DFT results

Within r2SCAN+rVV10 with HSE06 band edges, a Zr vacancy in zirconium trisulfide (P2_1/m, #11) (in the growth that favours it most) (remark: further charges may be stable) is found to have a formation energy (charge +2, Fermi level at VBM) of 2.23 eV, a formation energy (charge +1, Fermi level at VBM) of 2.18 eV, a formation energy (charge 0, Fermi level at VBM) of 2.53 eV, a formation energy (charge -1, Fermi level at VBM) of 3.45 eV and a formation energy (charge -2, Fermi level at VBM) of 5.42 eV.
Within hybrid DFT (HSE06), substitutional Si on the Ga site adjacent to substitutional Si on the Ga site in IGZO (P2/m, #10) (an ordered alloy) (remark: shallow levels aren't counted) is found to have a stable charge state for all Fermi levels in the gap of 2 e.
Mo on V's site in ScVTe2O8 (P21/c) was studied in r2SCAN+rVV10 with HSE06 band edges, where its free-to-bound emission linewidth at 300 K (hole capture in charge state 0) equals 0.67 eV.
Within DFT (r2SCAN), the Y2Co3Ni (01-12) surface (R-3m, #166) (a half layer of CoNi termination above Y) is found to have an E_vac − E_F of 3.3 eV.
Within DFT (r2SCAN), the Y2MgHfO6 (111) surface (P2_1/c, #14) (O termination above 2 O, O and O) is found to have an E_surf of 1.4 J/m^2.
A randomly mixed alloy of Bi0.75Sb0.25O2 (C2/c, #15) was studied in DFT (r2SCAN), where its ΔE_mix equals 1.4 meV per atom, its regular solution parameter Ω equals 0.023 eV per shared site, its density ρ equals 8.68 g/cm^3 and its excess volume over the linear Vegard interpolation between end members equals 0.3 %.
The (100) surface of BaSnSiSe4 (P21/m) (ending in 2 Se over Si) was studied in r2SCAN+rVV10, where its average surface stress (f_xx + f_yy)/2 (positive in tension) equals 0.1 N/m.
the Ag2CuSbS4 (001) surface (I-42m, #121) (a half layer of Ag termination above 2 S) was studied in DFT (r2SCAN), where its Ag surface-atom displacement along the outward normal, referenced to the slab center equals -1.16 Å.
The (100) surface of FeIn3Ti2O10 (P21) (ending in O over O and 2 O, from the bulk band edges) was studied in r2SCAN+U, where its E_vac − E_CBM equals 4.1 eV.
An O vacancy in Hf3O3N2 (Cm, #8) (site 2a at 0.91 0 0.82) was studied in hybrid DFT (HSE06), where its (-1/-2) charge transition level above the VBM equals 4.38 eV and its (-1/-2) charge transition level below the CBM equals 0.16 eV.
A Ti vacancy in Sr2TiO3F2 (P4/nmm, #129) (in the growth that favours it most) was studied in r2SCAN with HSE06 band edges, where its formation energy (charge -4, Fermi level at VBM) equals 12.77 eV.
Within r2SCAN+rVV10, SbSeI (P21/m) is found to have an exfoliation energy of 12.9 meV Å⁻², an exfoliation energy of 65 meV per atom and an interlayer binding energy for an energetically more favourable stacking of 13.6 meV Å⁻².
Within DFT (r2SCAN), the CaPd2F11 (100) surface (I4/mcm, #140) (a half layer of CaF termination above 2 F) (remark: The work function lies outside the usual range, so it may be wrong) is found to have a F surface-atom displacement along the outward normal, referenced to the slab center of -0.03 Å and a Ca surface-atom displacement along the outward normal, referenced to the slab center of -1.59 Å.
In on Ge's site in α-GeTe (R3m) was studied in r2SCAN+rVV10 with HSE06 band edges (remark: further charges may be stable), where its (0/-1) charge transition level above the VBM equals 0.09 eV and its (0/-1) charge transition level below the CBM equals 0.63 eV.
P on N's site in zinc-blende GaN (F-43m) (in the growth that favours it most) was studied in r2SCAN with HSE06 band edges, where its formation energy with the Fermi level at midgap equals 2.49 eV.
Within r2SCAN+rVV10 with HSE06 band edges, antisite Te on the Zn sublattice in Cd7ZnTe8 (F-43m, #216) is found to have a free-to-bound emission linewidth at 300 K (electron capture in charge state +1) of 0.31 eV.